Calculated properties

Task: estimate the PBE result for Ti2BiLaO6 (space group P4/mmm) (at 4 GPa).
Answer: D(E) averaged from about 0.2 eV below to about 0.2 eV above E_F 0.578 states/eV per atom

Task: estimate the revTPSS result for TaZrCSi (space group R3m).
Answer: D(E) averaged from about 0.2 eV below to about 0.2 eV above E_F 0.596 states/eV per atom and mean Fermi velocity ⟨v_F⟩ 4.349 10⁵ m/s